compound & space group & system & theory & remark & result \\
\hline
Mg3Pb4S3Se4 & Cm & substitutional Sb on the Se site (site 4 of 4), 1 of 12 replaced & r²SCAN+rVV10 & doubtful: the moment doesn't fit the electron count, so bands are partly filled on this k-mesh & total spin moment per cell 0.556 μB; maximum atom-resolved spin moment 0.127 μB \\
Sr3AlO4H & I4/mcm & neutral Al vacancy, 36-atom supercell & r²SCAN & - & total spin moment per cell 3 μB; maximum atom-resolved spin moment 0.721 μB \\
ZrSSe & Pmn21 & neutral S vacancy (site 2 of 2), 24-atom supercell & SOGGA & doubtful: the moment doesn't fit the electron count, so bands are partly filled on this k-mesh & total spin moment per cell 1.774 μB; maximum atom-resolved spin moment 0.244 μB \\
Ag3TaSSe3 & R3m & substitutional Mg on the Ag site, 1 of 12 replaced & r²SCAN & - & total spin moment per cell 1 μB; maximum atom-resolved spin moment 0.259 μB \\
stannite-type Cu2ZnGeS4 & - & substitutional Cd on the Ge site, 1 of 4 replaced & HSE06 & doubtful & total spin moment per cell 2 μB \\
ordered W0.375Mo0.625 & Im-3m & substitutional Fe on the Mo site (next to 8 Mo), 1 of 20 replaced & BEEF-vdW & doubtful & total spin moment per cell 3.124 μB \\
MnBiS2Cl & Pnma & neutral Cl vacancy, 40-atom supercell & r²SCAN+rVV10 & not the ground state; doubtful: the moment doesn't fit the electron count, so bands are partly filled on this k-mesh & total spin moment per cell 39.45 μB; maximum atom-resolved spin moment 4.527 μB \\
CsNaMg2Sb2 & P4mm & substitutional Sn on the Sb site (site 2 of 2), 1 of 8 replaced & r²SCAN & doubtful & total spin moment per cell 0.333 μB; maximum atom-resolved spin moment 0.090 μB \\
perovskite RbUO3 & - & substitutional K on the Rb site, 1 of 8 replaced & r²SCAN & - & total spin moment per cell 8 μB; maximum atom-resolved spin moment 1.085 μB \\
LiLa2FeO6 & R-3 & substitutional Pd on the Li site, 1 of 4 replaced & PBEsol & not the ground state & total spin moment per cell 10.93 μB; maximum atom-resolved spin moment 2.094 μB \\
Sr2ScRuO6 & R-3 & neutral Sc on the Sr site, 30-atom supercell & r²SCAN+D3(BJ) & not the ground state & total spin moment per cell 8 μB; maximum atom-resolved spin moment 1.628 μB \\
Ba3Hf2MnO9 & P-3m1 & neutral H in an interstitial position, 30-atom supercell & PBEsol & doubtful: the moment doesn't fit the electron count, so bands are partly filled on this k-mesh & total spin moment per cell 6.886 μB; maximum atom-resolved spin moment 3.152 μB \\